DFT results

2H-AlN, nearest-neighbor Sc(Al)–Si(Al) pair, charge 0, spin 1/2, about C1 symmetry, nucleus: Al with 4 N at 1.87 to 1.90 Å, 5.29 Å from the atom with the most spin by r²SCAN on HSE06 geometries -> quadrupole coupling eQVzz/h of ²⁷Al 2.48 MHz, net spin on the atom (in its Voronoi cell) 0.007 electrons
alpha-Al2O3 (R-3c), N on O's site next to Y on Al's site, charge 0, spin 1/2, about C1 symmetry, nucleus: Al with 5 O at 1.86 to 2.00 Å and 1 N at 1.88 Å, 1.88 Å from the atom with the most spin by PBEsol on HSE06 geometries -> quadrupole coupling eQVzz/h of ²⁷Al -7.56 MHz, net spin on the atom (in its Voronoi cell) 0.000 electrons